Formula	Space group	Functional	Result
tetragonal Ga3Pd4MgCa2	#115	DFT (r2SCAN)	bandwidth of hyperbolic dispersion 0.00 eV; average interband ε₂ between 800 and 2500 nm 46
tetragonal GaPd2La2	#127	DFT (r2SCAN)	Bader volume averaged over La sites 22.1 Å^3; Bader volume averaged over Pd sites 24.1 Å^3; Bader volume averaged over Ga sites 26.1 Å^3
tetragonal Pd6SbTe2	#107	DFT (r2SCAN)	Pd–Te nearest-neighbor distance 2.61 Å; Pd–Sb nearest-neighbor distance 2.80 Å; nearest-neighbour spacing d(Pd–Pd) 2.81 Å
monoclinic FeNa3F6	-	r2SCAN+U shifted to the HSE06 gap	n∞ 1.42; optical permittivity ε_opt 2.02; refractive index at 589 nm 1.43; Δn (long-wavelength limit) 0.005; refractive-index anisotropy at 589 nm 0.005; νd 54
tetragonal Rh4MgCa2As3	#115	DFT (r2SCAN)	average interband ε₂ between 800 and 2500 nm 35
orthorhombic AuYSrTe3	#62	r2SCAN+rVV10	formation energy -1.39 eV atom⁻¹
tetragonal Ir3FeSc4	#139	DFT (r2SCAN)	Fermi-level density of states g(EF) in the presence of SOC 0.24 per eV per atom; E_coh (SOC) 5.81 eV atom⁻¹
monoclinic Pd3Ca2Ge2	#12	DFT (r2SCAN)	Ca-site Vzz 1.80 ×10²¹ V/m²; calcium electric field gradient (EFG) asymmetry parameter 0.66; magnitude of the Ca quadrupole coupling constant 1.78 MHz; position of the highest-frequency peak in the calcium NQR spectrum 0.364 MHz; Ge-site Vzz -4.26 ×10²¹ V/m²; germanium electric field gradient (EFG) asymmetry parameter 0.14
rhombohedral Ra3Tl4O9	#155	DFT (r2SCAN)	calculated direct gap Eg^dir 0.07 eV; calculated Eg (with SOC) 0.00 eV
trigonal Ta2ScCs3O8	#164	DFT (r2SCAN)	formation energy -2.87 eV atom⁻¹
monoclinic Cs2NaFeC6N6	#14	DFT (r2SCAN)	conduction-band effective mass 20° off the bc-plane normal 17 mₑ; electron effective mass me* along the b direction 45 mₑ
monoclinic La8Sb4Te3	#12	r2SCAN+rVV10	Bader volume averaged over La sites 28.7 Å^3; Bader volume averaged over Sb sites 44.8 Å^3; Bader volume averaged over Te sites 43.4 Å^3
Mg8InAl2	Imm2	DFT (r2SCAN)	plasma frequency 5.73 eV; rms electron group velocity at EF 8.66 ×10⁵ m/s; resistivity–mean free path product (ρλ) 13.7 ×10⁻¹⁶ Ω m²; smallest intraband plasma frequency 5.56 eV; maximum plasma frequency 5.85 eV; product of resistivity and electron mean free path along the most favourable axis 13.0 ×10⁻¹⁶ Ω m²
TlCaMnBr5	C2/c	r2SCAN+U+rVV10	electron occupation of the 6s subshell per thallium atom 2.0; band center ε_6s − E_VBM of occupied Tl states -3.15 eV; electron occupation of the 6p subshell per thallium atom 0.8; electron occupation of the 3d subshell per manganese atom 5.2; band center ε_3d − E_VBM of occupied Mn states -2.87 eV; electron occupation of the 4p subshell per bromine atom 5.6
tetragonal AuCu3Sr2As4	#115	DFT (r2SCAN)	Bader volume averaged over Sr sites 18.1 Å^3; Bader volume averaged over Cu sites 14.5 Å^3; Bader volume averaged over Au sites 22.7 Å^3; Bader volume averaged over As sites 23.0 Å^3
rhombohedral Fe2La5B6	#166	DFT (r2SCAN)	11 component of the elastic stiffness tensor in Voigt notation 228 GPa; 12 component of the elastic stiffness tensor in Voigt notation 32.0 GPa; 13 component of the elastic stiffness tensor in Voigt notation 23.9 GPa; 33 component of the elastic stiffness tensor in Voigt notation 47.7 GPa; 44 component of the elastic stiffness tensor in Voigt notation 38.3 GPa; 14 component of the elastic stiffness tensor in Voigt notation 1.0 GPa
hexagonal AlZnLa3Se7	#173	r2SCAN+rVV10 shifted to the HSE06 gap	photon energy at which the direct absorption coefficient reaches 1 μm⁻¹ 3.08 eV; calculated absorption onset relative to the band gap 0.41 eV; photon energy at which the direct absorption coefficient reaches 10 μm⁻¹ 3.49 eV; 589 nm absorption coefficient due to k-conserving transitions 0.00 per μm; η_max of an ideal 0.5 μm thick solar cell (direct transitions only) 3.8 %
cubic SrGe2S5	#227	r2SCAN+rVV10	magnitude of the Ge quadrupole coupling constant 25.1 MHz; position of the highest-frequency peak in the germanium NQR spectrum 4.18 MHz
HfPt6In	P4/mmm	DFT (r2SCAN)	Bader volume averaged over Hf sites 11.2 Å^3; Bader volume averaged over Pt sites 17.5 Å^3; Bader volume averaged over In sites 13.1 Å^3
monoclinic CsPO3	#14	hybrid DFT (HSE06)	calculated energy band gap 7.12 eV
tetragonal Pd3Tl4Cl10	#122	r2SCAN+rVV10	band center ε_3p − E_VBM of occupied Cl states -2.70 eV
tetragonal Ta2EuK2O7	#139	DFT (r2SCAN)	Ta–O nearest-neighbor distance 1.85 Å; K–O nearest-neighbor distance 2.72 Å; Eu–O nearest-neighbor distance 2.74 Å
triclinic C7H8BBrO3	#2	r2SCAN+rVV10	Bader volume averaged over C sites 10.3 Å^3; Bader volume averaged over H sites 5.1 Å^3; Bader volume averaged over B sites 2.0 Å^3; Bader volume averaged over O sites 16.4 Å^3; Bader volume averaged over Br sites 38.3 Å^3
orthorhombic AlZnTi3	#63	DFT (r2SCAN)	44 component of the elastic stiffness tensor in Voigt notation 98.4 GPa; 55 component of the elastic stiffness tensor in Voigt notation 92.6 GPa; 66 component of the elastic stiffness tensor in Voigt notation 98.1 GPa
rhombohedral Ga4Pt2RhLa	#166	DFT (r2SCAN)	electron occupation of the 5d subshell per lanthanum atom 2.1; barycentre of the filled part of the La 5d band referenced to the Fermi energy -2.27 eV; electron occupation of the 4f subshell per lanthanum atom 0.2; barycentre of the filled part of the La 4f band referenced to the Fermi energy -1.25 eV; electron occupation of the 4d subshell per rhodium atom 8.4; barycentre of the filled part of the Rh 4d band referenced to the Fermi energy -2.86 eV
monoclinic NpCsF5	#15	r2SCAN+U	highest spin moment in any atom-centred sphere 2.53 μB; mean spin splitting ⟨ΔEs⟩ of the filled bands (topmost 1 eV) 0.000 eV; mean spin splitting ⟨ΔEs⟩ of the empty bands (lowest 1 eV) 0.00 eV; total energy of the lowest non-AM ordering minus that of the lowest AM ordering 0.0 meV per magnetic atom
C12H23NO4	Cc	r2SCAN+rVV10	N-site Vzz 3.43 ×10²¹ V/m²; nitrogen electric field gradient (EFG) asymmetry parameter 0.88; magnitude of the N quadrupole coupling constant 1.70 MHz; position of the highest-frequency peak in the nitrogen NQR spectrum 1.65 MHz
monoclinic VKP2O7	#14	r2SCAN+U	magnetization M 0.18 μB/atom
Cs3NaCu2Cl6	P-3m1	r2SCAN+rVV10 shifted to the HSE06 gap	n∞ 1.58; optical permittivity ε_opt 2.50; refractive index at 589 nm 1.60; Δn (long-wavelength limit) 0.028; refractive-index anisotropy at 589 nm 0.030; νd 38
orthorhombic In2Au6La	#71	DFT (r2SCAN)	La 5d contribution to N(EF) in states per eV per La atom 0.59; La 4f contribution to N(EF) in states per eV per La atom 0.077; Au 5d contribution to N(EF) in states per eV per Au atom 0.060; In 5s contribution to N(EF) in states per eV per In atom 0.074; In 5p contribution to N(EF) in states per eV per In atom 0.44
tetragonal CuCoSr2N	#123	DFT (r2SCAN)	Co–N nearest-neighbor distance 1.78 Å; Sr–N nearest-neighbor distance 2.68 Å; Sr–Cu nearest-neighbor distance 3.21 Å
tetragonal PtSO4	#84	DFT (r2SCAN)	bulk modulus divided by modulus of rigidity 2.09; longitudinal acoustic velocity 3.23 km s⁻¹; transverse speed of sound 1.75 km s⁻¹; Debye-averaged speed of sound 1.95 km s⁻¹; Debye temperature 242 K; glass limit of κ_lat 0.65 W/(m·K)